First-principles data

- CrAlH6 [R-3]: r2SCAN atomic volume 8.4 Å³/atom
- Sn₂GeSTe₂ [P3m1, no. 156], P = 8 GPa: PBEsol softest optical mode frequency at q = 0 (negative if unstable) 75.63 cm^-1